First-principles data

Compound  Space group  System  Method  Remark  Result
Si-O bond breaking by HF + H3O⁺ (aqueous, SiO_xN_y cluster model Si(NH2)2(OH)-OSiH3)  -  3 further explicit waters, etchant at 1 mol/L, its parts already together, associative path  ωB97M-V/SMD//B3LYP-D4  this method missed its lab check; probably overstates the barrier, as another protonated group would leave first  free energy of activation ΔG_act (25 °C, max. rise from reactants or any prior minimum) 34.6 kJ/mol; log10 of the Eyring rate constant per bond (s⁻¹) at 25 °C and 1 M preassociated etchant 6.7
asymmetric 52.2° grain boundary (3 -4 0)/(2 -11 10) (Σ75) in bcc Ta  -  -  r2SCAN  may depend on the cell's size  excess volume per unit area 0.16 Å; minimum Ta-Ta distance 2.59 Å
fluorinated monoclinic HfO2(-111), with 18.3 F per nm²  -  reaction Hf(PMe3)* + PMe3(g) → Hf(PMe3)2* at a top Hf atom (originally bonded to already come out onto the surface, 6.3 Å from its site, and has 6 F), in a rebuilt form of the surface, 1.31 nm² cell  r2SCAN+rVV10  not checked against measurements; a state may be metastable; the surface has many rebuilt forms, and lower ones may exist; the surface is metastable, as it has a lower form  energy change on ligand uptake -1.45 eV
InGaZnO4  P2/m  vacancy of In next to a vacancy of O, with its cations ordered, on the In site with 6 O neighbours at a mean 2.19 Å and the O site with 3 In + 1 Zn neighbours at a mean 2.12 Å, net spin 1 μB at charge 0 and 0 μB at charge -1  DD-r2SCAN  such values missed their lab check  relaxation energy in charge state 0, from the equilibrium geometry of charge state -1 1.18 eV; S_HR in charge state 0, from the geometry of charge state -1 36; effective harmonic phonon energy of the q = 0 potential energy curve in the 0/-1 configuration coordinate diagram 28 meV; relaxation energy in charge state -1, from the equilibrium geometry of charge state 0 1.29 eV; S_HR in charge state -1, from the geometry of charge state 0 35; effective harmonic phonon energy of the q = -1 potential energy curve in the 0/-1 configuration coordinate diagram 33 meV
bare W(110) slab  -  Xe atom (bonded to W of the surface) of reacted XeF2 (split into Xe (on W) and 2 × F (on W)), coverage 0.88 per nm²  PBEsol ΔSCF on r2SCAN+rVV10 geometries  not checked against measurements; other products may be lower  Xe 3d5/2 binding energy shift relative to Xe bonded to 2 F in gas-phase XeF2, with the work function of the adsorbate-free surface added -4.45 eV
methylated amorphous SiO2 (a model of SiOCH), with 2.8 Si-CH3 and 1.4 OH per nm²  -  phenylphosphonic acid adsorbed, 1.45 nm² cell  ωB97M-V//r2SCAN+rVV10  not checked against measurements; one patch of a glass that a learned potential made; the slab may have a lower form  E_ads of the molecule (negative = bound) -1.46 eV
reaction Al(CH3)3* → Al(CH3)2* + CH3* on Al/Ni-terminated NiAl(110) precovered with 8.5 CO per nm²  -  0.94 nm² cell  harmonic transition-state theory on RPBE//rev-vdW-DF2  it may split as it lands; the barrier may be far too high, as the top wasn't joined to the reactant; no saddle, as the path falls straight to the products; the reactant is unbound in this method, so this means little  log₁₀ of the forward rate constant k_f (s⁻¹) at 200 °C -4.5; log₁₀ of the forward rate constant k_f (s⁻¹) at 300 °C -1.9; log₁₀ of the forward rate constant k_f (s⁻¹) at 400 °C -0.2
wurtzite AlN co-doped with Mg (16.7% of cation sites) and Zr (16.7% of cation sites)  -  (0001) film at +2% biaxial strain, one quasi-random Al32Mg8Zr8N48 cell, single domain  PBEsol  not checked against measurements  C11 271 GPa; C12 124 GPa; C13 119 GPa; C33 159 GPa; C44 103 GPa
NH3-induced Si–H bond breaking in the silicon model cluster Si(SiH3)3–H in water  -  3 further explicit waters, etchant at 1 mol/L, direct path with no adduct  ωB97M-V/SMD//B3LYP-D4  this method missed its lab check  gas-phase electronic component of the free-energy barrier at 25 °C 146.2 kJ/mol; continuum solvation component of the Gibbs free energy barrier at 25 °C -36.8 kJ/mol; contribution of the zero-point energy change to the free energy of activation at 25 °C -0.8 kJ/mol; thermal enthalpy term ΔH‡_therm of the Gibbs energy of activation at 25 °C -1.8 kJ/mol; entropic contribution (−TΔS‡) to the Gibbs free energy of activation at 25 °C 54.7 kJ/mol
amorphous In-Zn-O with In:Zn = 1:1  -  In atom (neighbours O at 2.07, 2.16, 2.20, 2.24, 2.24 and 2.49 Å; nearest metal Zn at 2.89 Å; 3.56 Å from the defect) at interstitial H (charge 0; as H on metal; nearest metals Zn at 1.8 Å, Zn at 1.8 Å, In at 3.6 Å, In at 3.6 Å and Zn at 3.6 Å)  HSE06 on r2SCAN geometries  a learned potential made the glass; this form is never the stable one in HSE06  s-projected atomic spin population (PAW sphere) -0.001 electrons; n_p↑ − n_p↓ within the atomic PAW sphere -0.001 electrons; d-orbital spin population in the atom's PAW sphere 0.000 electrons
dissociation of ReO2Cl2 into ReOCl2 and O in the gas phase  -  -  PBE0-D3(BJ)//ωB97X-D3(BJ)  not checked against measurements  0 K bond dissociation energy 5.63 eV
O/Al(100) with 9.4 O atoms nm⁻² adsorbed on the originally clean surface  -  1.27 nm² cell  r2SCAN+rVV10  a rebuilt layer, which a real surface needn't reach  total number of ruptured back bonds in the cell 34
gas-phase dissociative electron attachment e⁻ + Nb(NtBu)(OH)2 → Nb(OH)2 + NtBu⁻  -  -  r2SCAN-D4//ωB97X-D3(BJ)  not checked against measurements  thermodynamic energy threshold E_thr at 0 K 4.79 eV
unsupported (-111) nanosheet comprising 5 cationic layers of m-HfO2 (P21/c)  -  with 6 H2O taken up on each face per 44 Å² cell  r2SCAN+rVV10  not checked against measurements  interlayer spacing between cation layers 1 and 2 (numbered from the surface, averaged over both faces) 3.131 Å; interlayer spacing between cation layers 2 and 3 (numbered from the surface, averaged over both faces) 3.139 Å
bixbyite In2O3  -  O-site P, net spin 1 μB at charge +2 and 0 μB at charge +1  r2SCAN  it has rearranged away from the named sites; one charge is never the lowest (negative U); the host also self-traps holes; such barriers missed their lab check, and real ones can be far lower  classical hole trapping barrier from configuration-coordinate potential energy curves, defect charge +1 before capture 0.02 eV; Marcus activation energy for hole capture by the defect in charge state +1 0.01 eV
two-layer HfSe2 with antiparallel alignment and atomic planes ordered AbC AcB from bottom to top  -  at +2% biaxial strain, sites lettered from the bottom, anions in capitals  HSE06 on r2SCAN+rVV10 geometries  not checked against measurements  mean on-site electrostatic potential of the top layer with respect to that of the bottom layer 31.3 mV